DFT results

formula & system & functional & remark & reverse activation energy relative to the separately adsorbed products [eV] \\
\hline
SiO(a) → O(a) + Si(a) on the (110) face of molybdenum precovered with silicon at 16.9 atoms/nm² & 1.12 nm² cell & rev-vdW-DF2 & this method missed its lab check on clean surfaces' barriers; the surface itself rearranges; the layer rearranges into a higher form than its reference, and a lower one may exist; the barrier may be too high, as the path starts above the reactants' lowest state & 0.80 \\